Simulation summary

At the r²SCAN level, cubic Al1 Mg1 N8 Ti6 in Fm-3m, cubic shows a minimum plasma energy over polarizations of 5.69 eV, an intermediate principal plasma energy normalized to the largest of 1, a solar absorption efficiency of a flat surface of 40 %, a visible light transmission (VLT) at 10 nm film thickness of 76 %, a LSPR quality factor −ε′/ε″ (λ = 633 nm) of 1.04 and a reflectance at 633 nm of 52 %. At the r²SCAN level, ScAl19N18 in P3m1 shows a minimum plasma energy over polarizations of 0.00 eV, an intermediate principal plasma energy normalized to the largest of 1, a solar absorption efficiency of a flat surface of 74 %, a visible light transmission (VLT) at 200 nm film thickness of 8 %, a LSPR quality factor −ε′/ε″ (λ = 555 nm) of 0.00 and a reflectance at 555 nm of 16 %.